MgZnSiO4 (space group P2/m, No. 10) was studied in HSEsol, where its calculated band gap equals 5.33 eV.
Within PBEsol, VGaO3(10-10) (space group P6_3/mmc, No. 194) (slab thickness = 10.9 Å) (remark: doubtful: this method may have relaxed the cell to another structure than the given one) is found to have a surface energy of 0.95 J m-2.